| Formula | Case | Functional | Remark | Result |
|---|---|---|---|---|
| Al(acac)Cl adsorbed on Al/Cu-terminated η2-CuAl(001) (axes b < c < a) | acac: acetylacetonate | rev-vdW-DF2 | - | q_Bader(ads) -1.12 e; work function change upon adsorption at one adsorbate per 1.23 nm² 0.23 eV; highest harmonic wavenumber of the adsorbate 3066 cm⁻¹ |
| adsorbed CH3CH(CH3)NH on Co/Si-terminated CoSi2(110) | - | rev-vdW-DF2 | - | q_Bader(ads) -0.77 e; work function change upon adsorption at one adsorbate per 1.21 nm² -0.70 eV; highest harmonic wavenumber of the adsorbate 3253 cm⁻¹ |
| CH2CC adsorbed on Al-terminated Ni2Al3(10-11) | - | rev-vdW-DF2 | - | q_Bader(ads) -2.73 e; work function change upon adsorption at one adsorbate per 1.21 nm² 0.16 eV; highest harmonic wavenumber of the adsorbate 3051 cm⁻¹ |
| Ir(cyclo[CH2CH2CHCHCH2CHCHCH])(cyclopentadienyl) adsorbed on Ir(100) | - | rev-vdW-DF2 | an adsorbate's ring lies on the surface, and has nearly left its metal | q_Bader(ads) -0.30 e; work function change upon adsorption at one adsorbate per 1.86 nm² -1.34 eV; highest harmonic wavenumber of the adsorbate 3043 cm⁻¹ |
| EtSH adsorbed on GaN(10-10), with one F on each top Ga and one H on each top N | molecularly adsorbed at 1.01 per nm² | r2SCAN+rVV10 | - | total Bader charge summed over the adsorbate atoms, net of nuclear charge 0.08 e; vacuum level shift upon adsorption -0.62 eV |
| adsorbed CH3CHI on Rh(111) with preadsorbed Cl at 6.0 atoms/nm² | periodic surface cell of 1.01 square nanometres | rev-vdW-DF2 | - | q_Bader(ads) 0.14 e; adsorption-induced work function change -0.29 eV; highest harmonic wavenumber of the adsorbate 3019 cm⁻¹ |
| Ni(iPr-amd)2 adsorbed on Ni/Si-terminated NiSi(111) precovered with 3.9 CH3 per nm² | 1.54 nm² cell, iPr-amd: N,N'-diisopropylacetamidinate | rev-vdW-DF2 | an adsorbed state may be short-lived | q_Bader(ads) 0.15 e; adsorption-induced work function change -0.40 eV; highest harmonic wavenumber of the adsorbate 3081 cm⁻¹ |
| Co(Me-amd)2 adsorbed on Co/Si-terminated CoSi(100) precovered with 20.5 Co per nm² | 1.56 nm² cell, Me-amd: N,N'-dimethylacetamidinate | rev-vdW-DF2 | - | q_Bader(ads) -0.49 e; adsorption-induced work function change -1.53 eV; highest harmonic wavenumber of the adsorbate 3080 cm⁻¹ |